DFT results

Ge2HfO16Si2Sn3 [Pmm2] by vdW-DF-cx (remark: doubtful: it includes the strain energy of another functional's geometry) -> excess enthalpy over a mechanical mixture of Immm Sn2SiGeO8 and Immm Hf2SiGeO8 4.917 meV per atom
GeHfO8SiSn [Imm2] by GGA-PBEsol -> excess enthalpy over a mechanical mixture of Immm Sn2SiGeO8 and Immm Hf2SiGeO8 9.684 meV per atom